Computed values

RPBE on r²SCAN geometries run on added Ge atom in a-W4N, initially placed in the largest voids and relaxed, averaged over sites (remark: not checked against measurements; a learned potential made the glass) finished: solution energy (against bulk Ge) = 0.67 eV
DFT (r2SCAN) run on zirconium boride (ZrB2) (P6/mmm, No. 191), C trapped at a vacancy of B, 3-fold B-coordinated C, relative to the defect-free host, chemical potentials of diamond and pure B (remark: not checked against measurements) finished: solution energy (without zero-point energy) = 1.79 eV
RPBE on rescaled r²SCAN geometries run on tungsten mononitride (WN) (Pm-3m, No. 221), Br interstitial defect, most stable site, Br takes a site of N and pushes that atom out, Br next to 3 W and 7 N, host N/W displaced off the lattice sites, Br taken from Br2 gas (remark: not checked against measurements; the lowest interstitial has a host atom off its site, which may take a high barrier to reach; in the undisturbed crystal it would dissolve less, bind to vacancies much more strongly and perhaps move faster; the small cell strains the interstitial, raising its energy) finished: solution energy (without zero-point energy) = 5.57 eV, solution energy (with zero-point energy from r2SCAN) = 5.60 eV
DD-PBE0 on r²SCAN geometries run on an extra Ir atom in borosilicate glass with four B to 15 Si, charge +3, Fermi level at mid-gap, mean over cells' lowest sites (remark: not checked against measurements; the glass is a bond-switching model) finished: solution energy (against a free Ir atom) = 3.79 eV
RPBE on r²SCAN geometries run on titanium diboride (TiB2) (P6/mmm, No. 191), Pt dopant on a Ti site, element-rich limits at μi = μi(pure element) or where a vacancy formation energy reaches zero, other compounds neglected (remark: not checked against measurements; may not be converged with the cell's size) finished: solution energy (Ti-rich, Pt from bulk Pt) = 5.66 eV, solution energy (B-rich, Pt from bulk Pt) = 2.55 eV
rev-vdW-DF2 on r²SCAN+rVV10 geometries run on Na2Si2O5 in non-crystalline form, one N2 molecule, lowest-energy site in one cell, centered 2.92 Å from the nearest atom of the pristine glass, shortest contact N–Na 2.46 Å (remark: not checked against measurements; a learned potential made the glass; bonds of the glass change) finished: solution energy (from the free gas, negative if bound) = -0.24 eV
DFT (r2SCAN) run on ditungsten nitride (W2N) (I41/amd, No. 141), Mn interstitial defect (remark: not checked against measurements; the host's order may not be its lowest; the ideal crystal is unstable in this method) finished: solution energy (against bulk Mn) = 4.98 eV
DFT (r2SCAN) run on interstitial Rh in a-SiCN:H with 21 at.% H, net charge +1, Fermi energy at midgap, cell average over ground-state sites (remark: not checked against measurements; the glass is a bond-switching model; the guest binds to a flaw of the glass in some cells; the glass settled further in some cells) finished: solution energy (against bulk Rh) = 0.34 eV, solution energy (against a free Rh atom) = -5.06 eV
DFT (r2SCAN) run on an extra W atom in amorphous Ta39Al14N47, relaxed from the largest voids, mean over sites (remark: not checked against measurements; a learned potential made the glass) finished: solution energy (against bulk W) = 2.51 eV
PBEsol on rescaled r²SCAN geometries run on Ni2Si (Pnma), Cl trapped at a vacancy of Si, Cl next to 9 Ni, including the vacancy's formation, Cl taken from Cl2 gas, removed Si referred to the pure element (remark: not checked against measurements) finished: solution energy (without zero-point energy) = 3.68 eV, solution energy (with zero-point energy from r2SCAN) = 3.70 eV
RPBE on r²SCAN geometries run on PtAl2 (Fm-3m), Sn on Pt's site (remark: not checked against measurements) finished: solution energy (against bulk Sn and bulk Pt) = 2.76 eV
optB86b-vdW on r²SCAN geometries run on molybdenum (Mo) (Im-3m, No. 229), substitutional K (remark: not checked against measurements) finished: solution energy (against bulk K) = 5.98 eV